Within r²SCAN+rVV10, tetragonal Cd4 Cs1 I3 Sb2 (#115) is found to have a density of 5.13 g/cc, a signed distance to the hull of all other phases (positive above) of 40 meV atom⁻¹ and a cohesive energy of 2.18 eV/atom. rhombohedral Hg1 N3 O6 Rb1 (#146) was studied in r²SCAN, where its average volume per atom equals 15 Å^3/atom. Within r²SCAN, tetragonal LuNiP (lutetium nickel phosphide) (#109) is found to have a width of the energy window where the principal components of Re ε differ in sign of 0.00 eV, a C* value in CIELAB colour space of 16, a color coordinate L* of 74, an a* value of 0.00, a b* of 16 and a lowest principal plasma energy of 3.43 eV. Within r²SCAN+rVV10, rhombohedral CaSnF₆ (calcium tin fluoride) (#148) is found to have a formation enthalpy of -3.4 eV/atom. Within HSE, tetragonal sodium lithium sulfate (#82) is found to have a magnetic moment per atom of 0.0 μB/atom. BaPdBi (P213) was studied in r²SCAN+rVV10, where its magnetic moment per atom equals 0.0 μB/atom. Within rev-vdW-DF2, orthorhombic F4 Ge1 Sn1 (#39) is found to have a density of 4.33 g/cc. tetragonal Ba1 F1 Li1 Te1 (#129) was studied in HSE, where its calculated minimum vertical gap between the valence and conduction bands equals 3.39 eV. hexagonal B8 Ca6 La6 O27 (#189) was studied in DD-r²SCANH with spin-orbit coupling, where its DD-r²SCANH direct–fundamental gap difference Eg,dir − Eg equals 0.00 eV. enargite-type copper selenophosphate (temperature: 300) was studied in Boltzmann equation in PET-MAD, on a structure that the potential relaxed and DFT didn't, where its mean phonon thermal conductivity κph at room temperature from the Peierls-Boltzmann equation with a learned interatomic potential equals 2.91 W/(m K), its κph at room temperature along the most thermally conductive direction, from the BTE using a machine learning potential (MLP) equals 3.26 W/(m K), its lowest directional lattice thermal conductivity at room temperature from the Boltzmann transport equation with a machine-learning interatomic potential equals 2.57 W/(m K), its ratio of κL along the most conductive direction to that along the least conductive at room temperature (Boltzmann transport, ML interatomic potential) equals 1.27, its κL,avg (300 K, isotopically pure, BTE, MLIP) equals 2.92 W/(m K) and its mean ratio of phonon linewidth to phonon frequency at room temperature from the Boltzmann equation with MLIP force constants equals 3.3 %. Na5O2 (R-3m) was studied in r²SCAN+rVV10, where its lowest principal plasma energy equals 0.11 eV, its solar-weighted absorptance of a planar surface equals 68 %, its Q_LSP (−ε′/ε″) at 633 nm equals 0.00 and its reflectance R at λ = 633 nm equals 16 %. rhombohedral HgMnCl₄ (mercury manganese chloride) (#166) was studied in r²SCAN+U+rVV10, where its me* equals 0.65 mₑ.